* Cs2Se2O7 (P1, no. 1), gap: HSE06, wavelength: 589, thickness: 500: r2SCAN with independent particles and HSE06's gap, at 589 nm refractive index at 589 nm, if that lies below the direct gap 1.63, birefringence at 589 nm, if that lies below the direct gap 0.016
* iron monoxide (Immm, no. 71), gap: HSE06, wavelength: 589, thickness: 500: r2SCAN+U with independent particles and HSE06's gap, at 589 nm refractive index at 589 nm, if that lies below the direct gap 2.26, birefringence at 589 nm, if that lies below the direct gap 0.063